- pristine (100) surface of TiN, reaction [CH3S]* + Ru(tmm)(CO)3 → [CH3S]Ru(tmm)(CO)2* + CO (Ru(tmm)(CO)3 = tricarbonyl(trimethylenemethane)ruthenium) at a full inhibitor layer of methanethiol (bound by MeSH → CH3S* + ½ H2; 6.2 per nm²), 1.78 nm² supercell: r2SCAN+rVV10 (remark: an unconfirmed saddle) transition-state Ru–S distance (reacting atoms) 3.47 Å, transition-state Ru–C distance (reacting atoms) 3.11 Å